Simulation summary

Compound & Space group & Case & Method & Remark & Result \\
\hline
Fe2 K4 O5 & No. 14 & - & r2SCAN+U & without LO-TO splitting & highest phonon wavenumber at q = 0 (without LO–TO splitting) 708 cm⁻¹ \\
Cu2 La2 O2 S1 Se1 & No. 99 & p-type conduction & HSE06 with spin–orbit coupling & - & largest ratio of power factor to scattering time at 300 K 8.8 ×10¹⁰ W/(m K² s); largest ratio of power factor to scattering time at 600 K 23 ×10¹⁰ W/(m K² s); largest ratio of power factor to scattering time at 900 K 37 ×10¹⁰ W/(m K² s) \\
HfTaVO6 & P42nm & at 300 K & r2SCAN+U & - & ω at 50% κ$_{ph}$ accumulation 69 cm⁻¹; ω at 90% κ$_{ph}$ accumulation 192 cm⁻¹ \\
InSbSe3 & Pnma & - & r2SCAN+rVV10 & - & vib. free energy (50 K) 22 meV atom⁻¹; vib. free energy (100 K) 15 meV atom⁻¹; vib. free energy (200 K) -12 meV atom⁻¹; vib. free energy (298 K) -50 meV atom⁻¹; vib. free energy (600 K) -211 meV atom⁻¹; vib. free energy (1000 K) -484 meV atom⁻¹ \\
zirconium pyrophosphate & No. 58 & - & r²SCAN & has imaginary modes & phonon ω$_{min}$ (imaginary modes negative) -82 cm⁻¹; highest lattice vibrational frequency 1297 cm⁻¹ \\
Ag1 Au1 In2 O4 & No. 187 & - & HSE06 with spin–orbit coupling & - & undoped Seebeck coefficient at 600 K -122 uV/K; undoped Seebeck coefficient at 900 K -84 uV/K \\
dihafnium silicide & No. 140 & - & r²SCAN & - & resistivity ρ$_a$ at T = 300 K 34 μΩ·cm; c-axis resistivity at 300 K 14 μΩ·cm \\
Cu2 S2 Te1 Zr1 & No. 12 & conduction electrons & HSE06 with spin–orbit coupling & - & 900 K Seebeck coefficient when doped to 1e+18 carriers per cubic centimeter 49 uV/K; 900 K Seebeck coefficient when doped to 1e+19 carriers per cubic centimeter -374 uV/K; 900 K Seebeck coefficient when doped to 1e+20 carriers per cubic centimeter -227 uV/K; 900 K Seebeck coefficient when doped to 1e+21 carriers per cubic centimeter -67 uV/K \\
Cd2 Hg1 Te3 & No. 9 & at 300 kelvin & r2SCAN+rVV10 & - & heat-carrier mean free path (median) 37 nm; median speed of heat-carrying phonons 1.4 km s⁻¹; median lifetime of heat-carrying phonons 26 ps \\
Nb1 O5 Ta1 & No. 9 & at 300 kelvin & r²SCAN & - & a-axis κ$_{ph}$ within one 100 nm crystallite 2.9 W/mK; lattice thermal conductivity κ$_L$ of an individual 100 nm crystallite along the b axis 2.2 W/mK; phonon thermal conductivity in the c direction inside one 100 nm grain 1.8 W/mK \\
Cu2CdGeS4 & I-42m & - & r²SCAN & - & rms displacement of S along c at 298 K 0.097 Å; square root of the mean-square displacement (MSD) of S along an axis normal to c at 298 K 0.097 Å \\
K1 O12 Sb3 Zn4 & No. 146 & - & r²SCAN & - & highest lattice vibrational frequency 732 cm⁻¹; highest zone-centre LO frequency 723 cm⁻¹; ⟨ω$_{ph}$⟩ 357 cm⁻¹; θ$_D$ (from mean phonon frequency) 684 K; widest gap in the phonon density of states 20 cm⁻¹; zero-point energy (ZPE) 66.3 meV atom⁻¹ \\
Al1 O5 Sr2 V1 & No. 46 & - & r2SCAN+U & - & vib. free energy (50 K) 65 meV atom⁻¹; vib. free energy (100 K) 64 meV atom⁻¹; vib. free energy (200 K) 55 meV atom⁻¹; vib. free energy (298 K) 38 meV atom⁻¹; vib. free energy (600 K) -50 meV atom⁻¹; vib. free energy (1000 K) -222 meV atom⁻¹ \\
tantalum tetratelluride & No. 130 & at 600 kelvin & r2SCAN+rVV10 & metallic, and in good metals electrons carry most of the heat; the lattice part leaves out scattering by electrons, so may be too high & a-axis κ$_{ph}$ within one 100 nm crystallite 0.97 W/mK; lattice thermal conductivity κ$_L$ of an individual 100 nm crystallite along the b axis 0.97 W/mK; phonon thermal conductivity in the c direction inside one 100 nm grain 2.0 W/mK \\
magnesium germanium phosphide & No. 115 & - & r²SCAN & - & wavenumber of the most intense infrared band 391 cm⁻¹; IR intensity of the most intense mode 532 km/mol; total integrated IR intensity 1537 km/mol; maximum polar LO phonon wavenumber 438 cm⁻¹ \\
AgHf2(PO4)3 & R-3c & - & r²SCAN & - & one-dimensional rms displacement of Ag atoms at 0 K 0.075 Å; one-dimensional rms displacement of Hf atoms at 0 K 0.029 Å; one-dimensional rms displacement of P atoms at 0 K 0.039 Å; one-dimensional rms displacement of O atoms at 0 K 0.063 Å \\
Ba1 Cu2 F8 & No. 5 & conduction electrons & HSE06 with spin–orbit coupling & The electrons are so heavy that they may hop rather than move in bands, which the calculation assumes & 600 K Seebeck coefficient when doped to 1e+18 carriers per cubic centimeter -840 uV/K; 600 K Seebeck coefficient when doped to 1e+19 carriers per cubic centimeter -642 uV/K; 600 K Seebeck coefficient when doped to 1e+20 carriers per cubic centimeter -443 uV/K; 600 K Seebeck coefficient when doped to 1e+21 carriers per cubic centimeter -242 uV/K \\
La2 O9 Ti3 & No. 12 & p-type conduction & r2SCAN with spin–orbit coupling & - & 900 K Seebeck coefficient when doped to 1e+18 carriers per cubic centimeter 822 uV/K; 900 K Seebeck coefficient when doped to 1e+19 carriers per cubic centimeter 624 uV/K; 900 K Seebeck coefficient when doped to 1e+20 carriers per cubic centimeter 426 uV/K; 900 K Seebeck coefficient when doped to 1e+21 carriers per cubic centimeter 229 uV/K \\
Li1 O3 Rb1 Zn2 & No. 136 & - & r²SCAN & - & optical dielectric constant 3.54; vibrational part of the static dielectric constant 6.00; refractive index n 1.88; refractive index anisotropy (Δn) 0.013; electronic zero-frequency reflectivity R(0) 0.094; optical polarizability 9.95 Å³ per formula unit \\
Mn2TiS4 & Cm & at 300 K & r²SCAN & - & a-axis κ$_{ph}$ within one 100 nm crystallite 1.1 W/mK; lattice thermal conductivity κ$_L$ of an individual 100 nm crystallite along the b axis 2.3 W/mK; phonon thermal conductivity in the c direction inside one 100 nm grain 1.2 W/mK \\
B5 H2 In1 O10 & No. 5 & conduction electrons & r2SCAN with spin–orbit coupling & - & 900 K Seebeck coefficient when doped to 1e+18 carriers per cubic centimeter -685 uV/K; 900 K Seebeck coefficient when doped to 1e+19 carriers per cubic centimeter -487 uV/K; 900 K Seebeck coefficient when doped to 1e+20 carriers per cubic centimeter -291 uV/K; 900 K Seebeck coefficient when doped to 1e+21 carriers per cubic centimeter -110 uV/K \\
3R-LaCuO$_2$ & - & at 600 kelvin & r²SCAN & - & ω at 50% κ$_{ph}$ accumulation 38 cm⁻¹; ω at 90% κ$_{ph}$ accumulation 114 cm⁻¹ \\
KScS2 & R-3m & - & r²SCAN & - & shortest Sc–S bond length 2.62 Å; shortest K–S bond length 3.14 Å \\
Ga2 In1 N3 & No. 36 & at 300 kelvin & r²SCAN & - & κ$_L$ 66 W/mK; lattice thermal conductivity without isotope scattering 70 W/mK; lattice thermal conductivity at a grain size of 100 nm 21 W/mK; phonon thermal diffusivity 28 mm²/s; isochoric volumetric heat capacity 2.40 MJ/(m³ K); heat-capacity-weighted anharmonic linewidth-to-frequency ratio in percent 0.26 \\
C2 N1 Ti6 & No. 136 & - & r²SCAN & - & a-axis CTE at 300 K 5.3 10⁻⁶/K; b-axis CTE at 300 K 5.3 10⁻⁶/K; linear thermal expansion coefficient along the c axis at 300 K 5.6 10⁻⁶/K \\
Ca6NbO8 & Fm-3m & - & r²SCAN & without LO-TO splitting & highest phonon wavenumber at q = 0 (without LO–TO splitting) 603 cm⁻¹ \\
lanthanum yttrium sulfide & No. 11 & at 300 kelvin & r²SCAN & - & heat-carrier mean free path (median) 21 nm; median speed of heat-carrying phonons 2.3 km s⁻¹; median lifetime of heat-carrying phonons 8.0 ps \\
Cu2Al2SeS3 & C2 & - & r²SCAN & - & maximum thickness-shear electromechanical coupling coefficient k² 0.4 %; maximum effective transverse piezoelectric coefficient e$_{31}$,f 0.12 C m⁻²; highest piezoelectric harvester figure of merit 0.2 GPa \\
type-II clathrate Ge & Fd-3m & Ge 3d5/2 core level & HSE06 & - & binding energy E$_B$ (E$_{VBM}$ = 0) 27.89 eV \\
NiIn2GeO6 & R3 & at 300 K & r2SCAN+U & - & phonon frequency at 50% of cumulative κ$_{lat}$ (grain size 100 nm) 86 cm⁻¹; phonon frequency at 90% of cumulative κ$_{lat}$ (grain size 100 nm) 204 cm⁻¹ \\
F6 Rh1 Sc1 & No. 148 & p-type conduction & PBEsol on HSE06 bands with spin–orbit coupling & At their thermal speed the carriers would travel less than 0.5 nm between collisions, so transport in bands, which the calculation assumes, doesn't hold & high-energy cut-off of the phonon spectrum 83 meV \\
Co1 Na1 O6 Sm1 W1 & No. 4 & at 300 kelvin & r2SCAN+U & - & a-axis phonon thermal conductivity κ$_{ph}$ 3.9 W/mK; lattice contribution to the b-axis thermal conductivity 3.8 W/mK; κ$_L$,c 3.3 W/mK \\